Simulation summary

According to LAK on r2SCAN geometries, an O atom (neighbours Ga at 1.91 Å (which has 4 O), Zn at 1.98 Å (4 O), Zn at 2.06 Å (4 O), In at 2.27 Å (5 O); 2.33 Å from the defect) at an O vacancy (charge +2; the missing O was bonded to 1 Ga and 2 Zn; nearest metals Zn at 2.2 Å, Ga at 2.3 Å, Zn at 2.5 Å, Zn at 3.1 Å and Ga at 3.7 Å) in low-density a-InGaZnO4 (ρ = 5.53 g/cm³) (remark: such values missed their lab check; a learned potential made the glass; the sign means little, as η is near 1) has a quadrupole coupling C_Q of ¹⁷O of -1.59 MHz and a field-gradient asymmetry η of 0.96. At the HSE06 on r2SCAN geometries level, an O atom (of a hydroxyl; neighbours Zn at 2.05 Å (which has 4 O), In at 2.39 Å (4 O), In at 2.64 Å (6 O); H at 0.977 Å; 0.98 Å from the defect) at interstitial H (charge -1; as a hydroxyl; nearest metals Zn at 2.3 Å, Zn at 2.5 Å, In at 2.6 Å, In at 2.6 Å and In at 2.9 Å) in amorphous In-Ga-Zn oxide (In:Ga:Zn = 3:1:2) (remark: such values missed their lab check; a learned potential made the glass; it may ionize in a larger cell; metals trap two of the electrons, and in HSE06 such forms are almost never as stable as charge +1) shows a quadrupole coupling C_Q of ¹⁷O of -5.62 MHz and a field-gradient asymmetry η of 0.74. According to LAK on r2SCAN geometries, an O atom (bonded to 2 In and 2 Ga; 3.89 Å from the defect) at interstitial H (charge +1; as a hydroxyl; nearest metals In at 2.6 Å, Ga at 2.6 Å, In at 2.7 Å, Ga at 2.8 Å and In at 2.8 Å) in amorphous indium gallium zinc oxide with an atomic ratio of In:Ga:Zn = 2:1:1 (remark: such values missed their lab check; a learned potential made the glass) has a quadrupole coupling C_Q of ¹⁷O of 1.96 MHz. According to LAK on r2SCAN geometries, an O atom (bonded to 3 In and 1 Zn at 2.19 to 2.26 Å) in amorphous In-Zn oxide (In:Zn = 1:1) (defect-free, quenched sample 2) (remark: such values missed their lab check; a learned potential made the glass) has a quadrupole coupling C_Q of ¹⁷O of -2.47 MHz. According to HSE06 on r2SCAN geometries, an O atom (bonded to 2 Ga and 1 Zn at 1.80 to 2.02 Å) in amorphous indium gallium zinc oxide with an atomic ratio of In:Ga:Zn = 1:2:1 (pristine, quenched model 3) (remark: such values missed their lab check; a learned potential made the glass) has a quadrupole coupling C_Q of ¹⁷O of 5.12 MHz. According to LAK on r2SCAN geometries, an O atom (bonded to 3 In and 1 Zn; 2.36 Å from the defect) at an O vacancy (charge 0; the missing O was bonded to 3 In; nearest metals In at 2.0 Å, Zn at 2.2 Å, In at 2.4 Å, In at 2.5 Å and In at 2.9 Å) in amorphous indium gallium zinc oxide with an atomic ratio of In:Ga:Zn = 5:1:3 (remark: such values missed their lab check; a learned potential made the glass; the structure isn't a minimum in HSE06; it may ionize in a larger cell) has a quadrupole coupling C_Q of ¹⁷O of 1.80 MHz. At the HSE06 on r2SCAN geometries level, an O atom (bonded to 3 Ga; 2.56 Å from the defect) at an O vacancy holding one H (charge +1; as H on metal; the missing O was bonded to 3 Ga; nearest metals Ga at 1.7 Å, Ga at 1.9 Å, Ga at 2.1 Å, Ga at 3.3 Å and Ga at 3.4 Å) in amorphous form of Ga2O3 (remark: such values missed their lab check; a learned potential made the glass) shows a quadrupole coupling C_Q of ¹⁷O of 5.70 MHz. According to DFT (r2SCAN), an O atom (bonded to 4 In at 2.09 to 2.52 Å) in amorphous In2O3 (defect-free, quenched sample 1) (remark: such values missed their lab check; a learned potential made the glass) has a quadrupole coupling C_Q of ¹⁷O of 2.34 MHz and a field-gradient asymmetry η of 0.18.